First-principles data

With DFT-PBEsol, we obtain for the (001) face of BaPdIn (C2/m) (d_slab = 5.7 Å) a specific surface energy of 0.46 J/m2.
Calculations on a neutral V_Cu center in BaCaCuAl (R3m) (calculated in a cell of 28 atoms) with DFT-PBEsol yield a DOS within ~0.4 eV of EF of 0.951 states/eV per atom.
Calculations on In2PAs (Pmc21) with hybrid DFT (HSE06) yield a calculated maximum gap around the Fermi energy of 0.893 eV and a calculated E_LUMO − E_HOMO of 0.893 eV.
With PET-MAD-S 1.6 (machine-learned potential), we obtain for Ag₃Te (Pm3̄m) a V/N of 20.3 Å³/atom.
Calculations on ZnCN2 (R-3m) with mBJ yield an electron band mass of 0.76 m0.
With DFT-PBEsol, we obtain for a neutral Cu_Sn center (site 1 of 2) in CuGaSn₃O₈ (Cm) (calculated in a cell of 26 atoms) a DOS within ~0.4 eV of EF of 0.458 states/eV per atom.
With DFT-PBEsol, we obtain for a neutral Mo_Se center (site 2 of 2) in W₃MoS₄Se₂Te₂ (P3m1) (calculated in a cell of 36 atoms) (remark: doubtful: the moment doesn't fit the electron count, so bands are partly filled on this k-mesh) a total spin magnetic moment of the cell of 1.724 Bohr magnetons and a largest on-site spin moment of 1.697 Bohr magnetons.
Calculations on the (112̄0) face of TiNbCAs (P3̄m1) (d_slab = 8.1 Å) with r2SCAN+D3(BJ)-ATM yield a calculated Eg of 0.00 eV.
With r2SCAN+SOC, we obtain for the (101̄0) face of GdAuSn (P6₃mc) (d_slab = 4.0 Å) a DOS within ~0.2 eV of EF of 0.721 states/eV per atom, a largest on-site spin moment of 6.929 Bohr magnetons and a max. abs. orbital moment on a single atom of 0.006 Bohr magnetons.
Calculations on the (100) face of In₄AlP₄As (I4̄m2) (d_slab = 4.1 Å) with hybrid DFT (HSE06) yield an E_vac − E_CBM of 3.40 eV.
Calculations on a Cu_Si center (site 5 of 5) in SiC (P3m1) (1 out of 35) with r2SCAN+rVV10 yield a ΔE_sub of 5.30 eV.
With HSE12s, we obtain for a neutral Ge_Ga center (5-fold site) in Ba₂CuGa₃Ge₄ (P4̄m2) (calculated in a cell of 30 atoms) a DOS within ~0.4 eV of EF of 0.267 states/eV per atom.
Calculations on the (110) face of Sr₃PbTe₄ (P4/mmm) (d_slab = 13.1 Å) with PET-OMAD-S (machine-learned potential) yield a specific surface energy of 0.26 J/m2.
With PET-OMat-S (machine-learned potential), we obtain for the (001) face of VRh₂ (Pnma) (d_slab = 15.3 Å) a specific surface energy of 2.23 J/m2.
With AM05, we obtain for a neutral Inᵢ center in Ir₃In₇ (Im3̄m) (iridium-rich, 40 atoms/cell) (remark: doubtful: it includes the strain energy of another functional's geometry) a ΔEf of 1.42 eV.
Calculations on a neutral Asᵢ center in Ca₈As₅P (I4̄) (calculated in a cell of 28 atoms) with DFT (r2SCAN) yield a DOS within ~0.4 eV of EF of 0.232 states/eV per atom.